DFT results

HSE06 hybrid DFT predicts that HfSn3O8 in P2 (remark: doubtful: it includes the strain energy of another functional's geometry) has an energy of mixing from SnO2 and HfO2 in the Pbcn structure of 10.07 meV/atom.